{"compound": "(110) RuNiAl2 surface", "space_group": "#123", "system": "10.5 Å slab", "method": "GGA-PBEsol", "work function Φ [eV]": 4.88}